Compound	Space group	Functional	Remark	Result
Hf2SnS3Se3	P3m1	rVV10	doubtful: the gap is so narrow that the bands may be inverted	electron effective mass 0.50 m₀
ZrAuCuIn	F-43m	DFT (PBEsol)	-	B0 138 GPa